First-principles data

crystal & system & method & remark & result \\
\hline
splitting of Mo(C$_{6}$H$_{6}$)(CO)* into Mo(CO)* and C$_{6}$H$_{6}$* on the (110) face of molybdenum with preadsorbed oxygen at 8.0 × 10¹⁴ cm⁻² & lateral cell area: 1.12 nm² & optB88-vdW//rev-vdW-DF2 & the same calculation in rev-vdW-DF2 missed its lab check on clean surfaces' barriers; the layer rearranges into a higher form than its reference, and a lower one may exist; the barrier may be too high, as the path starts above the reactants' lowest state; only an estimate, as no saddle converged & activation energy from the adsorbed reactant 1.99 eV; reverse reaction barrier with respect to separately adsorbed products 1.29 eV \\
elementary step NH* → H* + N* on NH/Ru(0001) (9.8 NH nm⁻² preadsorbed) & lateral cell area: 1.02 nm² & RPBE//rev-vdW-DF2 & the layer rearranges into a higher form than its reference, and a lower one may exist & activation energy from the adsorbed reactant 1.17 eV; reverse reaction barrier with respect to separately adsorbed products 0.76 eV; E$_{TS}$(covered) − E$_{TS}$(clean), both relative to the gas phase 1.35 eV \\